Calculated properties

| formula | case | functional | result |
|---|---|---|---|
| gaseous Nb(CH3O)(CH3)3Cl | - | ωB97X-D3(BJ) | μ 4.54 D |
| gaseous Rh(SiHCl2)(PF3)2 | - | ωB97X-D3(BJ) | μ 1.03 D |
| gaseous TiCpBrCl2 | - | ωB97X-D3(BJ) | μ 4.82 D |
| gaseous V(BCl2O)Cl4 | - | ωB97X-D3(BJ) | μ 0.88 D |
| gaseous ScH(Me-amd)2 | Me-amd: N,N'-dimethylacetamidinate | ωB97X-D3(BJ) | μ 3.24 D |
| gaseous ZrBrCl3 | - | ωB97X-D3(BJ) | μ 0.12 D |
| gaseous Co(acac)(CO) | name: (acetylacetonato)(carbonyl)cobalt | ωB97M-V without VV10//ωB97X-D3(BJ) | dipole moment μ 1.88 D |